MoSeTe in R3m, #160 by WC => hole conductivity effective mass (directional harmonic mean) 1.051 mₑ
Zn6S3SeTe2 in P3m1, #156, +1.6% equibiaxial strain in (0001) by GGA-PBE => hole conductivity effective mass (directional harmonic mean) 0.323 mₑ
Sn6S5Se in Amm2, #38 by rev-vdW-DF2 (remark: doubtful: the gap is so narrow that the bands may be inverted) => hole conductivity effective mass (directional harmonic mean) 0.106 mₑ
NaTaSO2 in P4/mmm, #123, -2% equibiaxial strain in (110) by DFT-LDA (remark: doubtful) => hole conductivity effective mass (directional harmonic mean) 0.221 mₑ
Rb2O in R-3m, #166 by r²SCAN (remark: doubtful) => hole conductivity effective mass (directional harmonic mean) 4.821 mₑ
YAlPAs in R3m, #160 by GGA-PBEsol => hole conductivity effective mass (directional harmonic mean) 0.392 mₑ
LaYAl2O6 in I-42m, -1.5% biaxial strain in the (001) plane by AM05 (remark: doubtful) => hole conductivity effective mass (directional harmonic mean) 1.276 mₑ
ZrTi2GeO8 in Cm, #8, +1.5% shear, axes [100] and [010] by DFT-LDA (remark: doubtful) => hole conductivity effective mass (directional harmonic mean) 2.306 mₑ
Ba2ScNbO6 in Pmm2, #25, -1.2% equibiaxial strain in (010) by GGA-PBE => hole conductivity effective mass (directional harmonic mean) 1.609 mₑ
InGaAlN3 in P3m1, #156 by DFT-LDA (remark: doubtful) => hole conductivity effective mass (directional harmonic mean) 0.377 mₑ
ZrO2 in Pca21, -0.5% biaxial strain in the (001) plane by GGA-PBEsol => hole conductivity effective mass (directional harmonic mean) 1.990 mₑ, strain-induced change in total energy 0.812 meV/atom, mean biaxial stress (tension positive) -2.268 GPa
Li2SiO3 in Cmc21, #36 by DFT-LDA => hole conductivity effective mass (directional harmonic mean) 2.255 mₑ
24R-SiC in R3m, +2.4% shear strain between [0001] and [1-100] by GFN1-xTB (tight binding) => hole conductivity effective mass (directional harmonic mean) 0.942 mₑ; vs experiment: SiC (6H, P63mc): hole mass 1 m_e (p-type, Hall measurements)
Zn4SnGeSi2N8 in P1, #1, -1% uniaxial strain parallel to [100] by GGA-PBE => hole conductivity effective mass (directional harmonic mean) 0.655 mₑ, strain-induced change in total energy 1.160 meV/atom, uniaxial normal stress (compression negative) -3.058 GPa
K3TaNb2O9 in Amm2, #38, +4.5% equibiaxial strain in (100) by GGA-PBEsol (remark: doubtful) => hole conductivity effective mass (directional harmonic mean) 1.696 mₑ
LiSbBr4, sheet by PW91 (remark: doubtful) => hole conductivity effective mass (directional harmonic mean) 1.034 mₑ
Cd2SnSiN4 in Pc by LAK (remark: doubtful) => hole conductivity effective mass (directional harmonic mean) 0.625 mₑ
SnZnO2 in P4mm, #99 by PBE+D3(BJ) (remark: doubtful) => hole conductivity effective mass (directional harmonic mean) 1.174 mₑ
Ce2CdHgO6 in R32, #155 by GGA-PBEsol (remark: doubtful) => hole conductivity effective mass (directional harmonic mean) 2.549 mₑ
monoclinic LiBO2, uniaxial strain ∥ [001]: -2.25%, transverse dimensions constant by revPBE+D3 => hole conductivity effective mass (directional harmonic mean) 2.323 mₑ
ordered In0.5Ga0.5P in Cm, #8, at a pressure of 1.5 GPa by r²SCAN => hole conductivity effective mass (directional harmonic mean) 0.217 mₑ
TaNbO5 in C2/m, #12, uniaxial strain ∥ [010]: -3.6%, transverse dimensions constant by r²SCAN (remark: doubtful) => hole conductivity effective mass (directional harmonic mean) 1.748 mₑ
YLuO3 in P3m1 by GGA-PBE => hole conductivity effective mass (directional harmonic mean) 0.885 mₑ
Bi2Al4O9 in Pbam, -2.25% biaxial strain in the (001) plane, other dimensions held by GGA-PBEsol => hole conductivity effective mass (directional harmonic mean) 1.764 mₑ, mean biaxial stress (tension positive) -6.872 GPa